Computed values

| Crystal | Method | Total energy change from the initial state [eV] |
|---|---|---|
| Si: silicon with 1 Ge and 1 P added, and 3 Si removed, in charge state −2, structure 45a73f | PBEsol | 0.43 |